- bond-breaking step MoO2Cl* → MoOCl* + O* on oxygen-precovered molybdenum (110), 8.0 O nm⁻², periodic surface cell of 1.12 square nanometres: RPBE//rev-vdW-DF2 (remark: this method puts whole depositions too far uphill; the layer rearranges into a higher form than its reference, and a lower one may exist) surface reaction energy ΔE, each adsorbate in its own cell 0.00 eV
- RuCl2(CO)3* → RuCl(CO)3* + Cl* on Ru(0001): RPBE//rev-vdW-DF2 (remark: this method puts whole depositions too far uphill) surface reaction energy ΔE, each adsorbate in its own cell -0.64 eV
- breakup of surface-bound TiNF2 into surface-bound TiF2 and N fragments on (100)-oriented, N/Ti-terminated TiN: RPBE//rev-vdW-DF2 (remark: this method puts whole depositions too far uphill) surface reaction energy ΔE, each adsorbate in its own cell 2.65 eV
- amorphous Al2O3 with 7.2×10¹⁴ OH/cm², reaction O-H* + SiH3Cl → O-SiH3* + HCl, 1.11 nm² periodic slab model: ωB97M-V//r2SCAN+rVV10 (remark: not checked against measurements; one patch of a glass that a learned potential made; other bonds change too; the slab has a lower form) reaction energy from the separated reactants to the adsorbed products -0.69 eV, net reaction energy with reactants and products at infinite separation -0.49 eV, gaseous product desorption energy 0.20 eV